Sc₃HfO (space group #8); MACE-MPA-0 (machine-learned potential); elastic Debye temperature θ_D: 366.8 K
BaLa₂Co (space group #160); DFT (PBEsol); elastic Debye temperature θ_D: 127.8 K
Ti3NiAl6 (space group Amm2); MACE-MPA-0 (machine-learned potential); elastic Debye temperature θ_D: 464.2 K
Pd₄Pt₅ (space group #139); DFT (PBEsol); elastic Debye temperature θ_D: 267.4 K
Cu₃Ag₃Sn₂Sb₂ (space group #6); PET-OMat-S (machine-learned potential); elastic Debye temperature θ_D: 175.0 K
Pd₄Ag₃ (space group #71); DFT (PBEsol); elastic Debye temperature θ_D: 292.3 K
NaSbSeS (space group P2/m); PET-OMat-S (machine-learned potential); elastic Debye temperature θ_D: 255.3 K
KGeF₃ (space group #11); DFT (PBEsol); elastic Debye temperature θ_D: 202.8 K
BaSr₂Sc₂O₆ (space group #139); DFT (PBEsol); elastic Debye temperature θ_D: 414.2 K
BaCdCu4O6 (space group C2/m); MACE-MPA-0 (machine-learned potential); elastic Debye temperature θ_D: 295.5 K
Ti5Ru6Al (space group Immm); DFT (PBEsol); elastic Debye temperature θ_D: 502.9 K
ScIn₂AlGaN₅ (space group #8); DFT (r2SCAN); elastic Debye temperature θ_D: 492.4 K